When tetragonal P1 Ru2 Si1 Y1 (I4mm) is calculated with r²SCAN, the field gradient Vzz (Y) is -6.94 ×10²¹ V/m², the field gradient's asymmetry (Y) is 0.00, the field gradient Vzz (Ru) is 2.58 ×10²¹ V/m², the field gradient's asymmetry (Ru) is 0.53, the quadrupole coupling size (Ru) is 28.7 MHz and the highest NQR line (Ru) is 8.20 MHz.

When orthorhombic Pd8 Si1 Zn2 (Immm) is calculated with r²SCAN, the volume is 14.8 Å³/atom.

When tetragonal Ba1 Be1 H4 (P4_2/nmc) is calculated with r2SCAN + SOC, the r2SCAN gap with the coupling is 3.48 eV.

When trigonal Al1 F6 In1 V1 (P312) is calculated with r2SCAN+U, the nearest neighbours (Al–F) is 1.82 Å, the nearest neighbours (V–F) is 2.09 Å and the nearest neighbours (In–F) is 2.76 Å.

When monoclinic Sc1 Te4 Zr2 (C2/m) is calculated with r2SCAN+rVV10, the states at the Fermi level per eV per atom of its element (Sc 3d) is 0.27, the states at the Fermi level per eV per atom of its element (Zr 4d) is 1.20, the states at the Fermi level per eV per atom of its element (Te 5s) is 0.004 and the states at the Fermi level per eV per atom of its element (Te 5p) is 0.10.

We ran r²SCAN on orthorhombic K2 O4 U1 (Pbam) and found that its electron density of states mass is 18 m_e, its effective density of conduction states at 300 K is 1.9e+21 per cm³, its distance to the next conduction band is 0.00 eV, its hole mass is 6.0 m_e, its hole density of states mass is 5.6 m_e and its effective density of valence states at 300 K is 3.3e+20 per cm³.

We ran r²SCAN on the 99Ru nuclear gamma resonance (NGR) spectrum of orthorhombic B4 Ru1 Zr1 (Pbam) and found that its isomer shift against Ru metal (Ru) is -0.27 mm/s, its quadrupole coupling (Ru) is 0.07 mm/s, its field gradient Vzz (Ru) is 0.85 ×10²¹ V/m² and its field gradient's asymmetry (Ru) is 0.22.

We ran r²SCAN on tetragonal Cr3 Mn2 N1 (P4_1) and found that its mean Bader basin volume (Cr) is 11.3 Å³, its mean Bader basin volume (Mn) is 14.2 Å³ and its mean Bader basin volume (N) is 10.0 Å³.